DFT results

hcp lithium metal (space group #194) was studied in revPBE, where its N(E) within ~0.4 eV of E_F equals 0.452 states/eV per atom.
Within DFT-LDA, oxygen at the carbon position in Ti2CN (space group #166) (25% O doping) is found to have a N(E) within ~0.4 eV of E_F of 0.326 states/eV per atom.
Nickel at the copper position in tetra-auricupride (AuCu) (1 out of 16) was studied in DFT (PBE), where its N(E) within ~0.4 eV of E_F equals 0.348 states/eV per atom.
Within AM05, magnesium at the gallium position (next to 1 N) in Ga2NP (space group #156) (1 out of 18) is found to have a N(E) within ~0.4 eV of E_F of 0.112 states/eV per atom.
A neutral osmium self-interstitial in CsOs2O6 (space group #141) (supercell of 36 atoms) was studied in DFT (PBE) (remark: doubtful: the average over energy may be far from the value at the Fermi level itself, and can even change the other way), where its N(E) within ~0.4 eV of E_F equals 0.503 states/eV per atom.
Pt substituting for Pd in PdNiSi (space group P-62m) (16.7% Pt) was studied in DFT (PBE), where its N(E) within ~0.4 eV of E_F equals 0.231 states/eV per atom.
HfCoNiSi2 (space group #12) was studied in vdW-DF-cx, where its N(E) within ~0.4 eV of E_F equals 0.621 states/eV per atom.
SnCdSe2 (space group #123) was studied in DFT-LDA, where its N(E) within ~0.4 eV of E_F equals 0.199 states/eV per atom.
CsCl-type RuSi (space group Pm-3m) was studied in DFT (PBEsol), where its N(E) within ~0.4 eV of E_F equals 0.148 states/eV per atom.
Within DFT (PBEsol), SrAlSi (space group #187) is found to have a N(E) within ~0.4 eV of E_F of 0.398 states/eV per atom.
Bi substituting for Zr in Zr2Ti3N5 (space group R-3m) (1 in 8) was studied in DFT (PBEsol), where its N(E) within ~0.4 eV of E_F equals 0.379 states/eV per atom.
Within DFT (PBEsol), nitrogen at the oxygen position (next to 2 W) in RuWO5 (space group #38) (20% N doping) is found to have a N(E) within ~0.4 eV of E_F of 0.419 states/eV per atom.